| crystal | symmetry | system | method | remark | result | measured |
|---|---|---|---|---|---|---|
| CuNb4Te2Se6 | P63mc | - | r2SCAN | - | bulk modulus 49 GPa | - |
| MgP2 | Pna21 | Nb on P's site | r2SCAN, against HSE06's band edges | - | defect's donor level, below the conduction-band bottom 1.40 eV; defect's acceptor level, above the valence-band top 0.65 eV; defect's deepest level, from the nearer band edge 0.65 eV; peak of the defect's emission 0.99 eV; defect's classical barrier to capture 0.87 eV | - |
| La4Mg3O9 | Cc | (001) face | r2SCAN | may be polar | surface energy 1.00 J/m² | - |
| HfCr2 | Fd-3m | - | PBEsol | - | volume 14.3 Å³ per atom | - |
| RbDy2Ag3Te5 | Cmcm | - | r2SCAN | 4f moments left out | net magnetic moment 0.00 μB per atom | - |
| Ag2AuBr6 | P21/c | - | r2SCAN+rVV10 | - | bulk modulus 20 GPa | - |
| Na3AlP2 | Ibam | (010) face | r2SCAN | - | ionization potential 2.73 eV | - |
| ZnGa2S4 | P-42m | - | r2SCAN+rVV10 | - | bulk modulus 61 GPa | - |
| GeVF5 | C2/c | - | r2SCAN | - | volume 14.0 Å³ per atom | - |
| Be2SeS | P-4m2 | - | r2SCAN | - | density 3.40 g/cm³; energy above competing phases 16 meV/atom; cohesive energy 4.33 eV/atom | - |
| AgCuHgGeS4 | I-4 | - | r2SCAN | no self-trapped carrier was found | hole self-trapping energy 0.00 eV | - |
| Y3CdO | Pm-3m | (100) face | r2SCAN+rVV10 | - | surface energy 1.30 J/m² | - |
| LaYBi | P4/nmm | - | r2SCAN | - | bulk modulus 54 GPa | - |
| Cr7OsN16 | Pm | - | r2SCAN | - | volume 8.1 Å³ per atom | - |
| WB4 | P63/mmc | - | r2SCAN+rVV10 | - | formation energy -0.25 eV per atom | - |
| Ti3C2P | P63/mmc | - | r2SCAN | - | net magnetic moment 0.00 μB per atom | - |
| scheelite-type LaAsO4 | - | - | r2SCAN | - | formation energy -2.60 eV per atom | LaAsO4 (P21/c): formation enthalpy -1556.9 kJ/mol (298 K) |
| Ti6PtSb | Pm-3 | - | PBEsol | - | volume 16.2 Å³ per atom | - |
| CaEr2Te4 | P2/m | - | G₀W₀@r2SCAN | 4f levels left out | theoretical band gap by G0W0 1.81 eV | - |
| CrP4 | C2/c | - | r2SCAN | - | volume 15.6 Å³ per atom | - |
| Tl3PbBi | C2/m | (001) face | r2SCAN+rVV10 | - | work function 3.69 eV | - |
| α-MoGe2 | - | dilute limit of Bi doping | PBEsol | - | heat of solution of Bi 1.47 eV; heat of solution of Bi at saturation 1.47 eV; change of volume by one atom of Bi 10.3 Å³ | - |
| thortveitite-type In2Ge2O7 | C2/m | - | r2SCAN | - | formation energy -1.84 eV per atom | - |
| Hf2ZrNi4Si4 | Immm | point defect Li_i | r2SCAN | - | binding energy of one added Li atom -2.87 eV; voltage for one added Li atom -2.87 V; volume that one added Li atom takes up 10.7 Å³; change of the cell's net moment with one Li atom added 0.00 μB | - |